DFT results

the reaction Mo(PhEt)2* → Mo(cyclo[C(CHCH3)CHCHCHCHCH])(PhEt)* + H* on Mo(321) precovered with 7.8 H per nm², 1.67 nm² cell, PhEt: ethylbenzene by r²SCAN+rVV10//rev-vdW-DF2 (remark: the same calculation in rev-vdW-DF2 missed its lab check on clean surfaces' barriers; an adsorbate's ring lies on the surface, and has nearly left its metal) → energy barrier for the surface reaction from the adsorbed initial state 0.55 eV
reaction Ru(dmpd)2* → Ru(dmpd)* + dmpd* on Ru(0001) precovered with 5.0 O per nm², 1.59 nm² cell, dmpd: 2,4-dimethylpentadienyl by optB88-vdW//rev-vdW-DF2 (remark: the same calculation in rev-vdW-DF2 missed its lab check on clean surfaces' barriers; DFT didn't follow the whole path) → energy barrier for the surface reaction from the adsorbed initial state 0.63 eV